{"formula": "AgNiS2", "sg": "P6_3/mmc, No. 194", "case": "(0001) biaxial strain, ε_∥ = +2.25%, ε_⊥ = 0", "xc": "DFT-r2SCAN", "mean nearest-neighbor separation [Å]": 2.328, "smallest first-neighbour distance of silver [Å]": 2.390, "maximum distance from Ag to its first-shell neighbors [Å]": 2.390}
{"formula": "ReVS2Se2", "sg": "P-6m2, No. 187", "xc": "DFT (LDA)", "DOS near E_F (about ±0.2 eV) [states/eV per atom]": 0.934, "largest on-site spin moment [μ_B]": 0.000}
{"formula": "In2Al4As5Sb", "sg": "P3m1, No. 156", "case": "under biaxial strain of +0.5% in the (0001) plane", "xc": "DFT-PBEsol", "directionally averaged hole effective mass (harmonic mean) [mₑ]": 0.198, "E_strained − E_unstrained [meV/atom]": 0.521, "average of the two in-plane principal stresses (tension taken as positive) [GPa]": 0.663}
{"formula": "WNi8", "sg": "I4/mmm, No. 139", "xc": "DFT-r2SCAN", "density [g/cm3]": 11.03, "mean nearest-neighbor separation [Å]": 2.480, "a [Å]": 7.463, "c [Å]": 3.533, "Ni-site bond length averaged over the 12 nearest neighbours [Å]": 2.490}
{"formula": "Sc2MnAgC", "sg": "P4/mmm, No. 123", "case": "sheared by +1.5% between the [001] and [110] axes", "xc": "MACE-MPA-0 (machine-learned potential)", "E_strained − E_unstrained [meV/atom]": 0.515, "tangential stress [GPa]": 0.695}
{"formula": "Fe6InGe", "sg": "P4/mmm", "case": "on the lattice of Fe6AlGe", "xc": "PBEsol+DMFT", "largest persistent d-electron local moment in the paramagnet [μ_B]": 1.752, "largest unscreened (instantaneous) d-shell local moment [μ_B]": 2.293}
{"formula": "Pb4SnSe2Te3", "sg": "I4mm, No. 107", "xc": "DFT-r2SCAN", "volume per atom [Å3/atom]": 33}
{"formula": "MgZn4S3Se2", "sg": "Imm2", "xc": "WC", "directionally averaged hole effective mass (harmonic mean) [mₑ]": 0.376}
{"formula": "NaBiTi2O6 (NBT)", "sg": "P4mm, No. 99", "xc": "MACE-MPA-0 (machine-learned potential)", "E_f [eV/atom]": -2.6}
{"formula": "MoZrTi2O8", "sg": "P422, No. 89", "case": "at 1.5 GPa", "xc": "DFT-PBEsol", "computed E_g [eV]": 0.0}
{"formula": "NiMn2S4", "sg": "C2/m", "xc": "DFT (LDA)", "remark": "not the ground state", "magnetization M [μB/atom]": 0.2}
{"formula": "Cd2Ge3O8", "sg": "C2/m", "case": "+2.4% uniaxial strain along [100]", "xc": "DFT-r2SCAN", "maximum distance from O to its first-shell neighbors [Å]": 2.025, "mean transverse strain ε_trans [%]": -0.678}
{"formula": "Au5ScS4", "sg": "P-1, No. 2", "xc": "PET-MAD-S 1.6 (machine-learned potential)", "bulk modulus B [GPa]": 62}
{"formula": "NbSTe", "sg": "Cm, No. 8", "xc": "DFT-HSE06", "DOS near E_F (about ±0.4 eV) [states/eV per atom]": 0.456}
{"formula": "Ta6NiAl", "sg": "Pm-3", "xc": "DFT-HSE06", "computed E_g [eV]": 0.0}
{"formula": "C6H2B2Cl2O4", "sg": "P-1, No. 2", "case": "at 4 GPa", "xc": "TASK", "remark": "doubtful", "conduction-band effective mass [mₑ]": 1.62}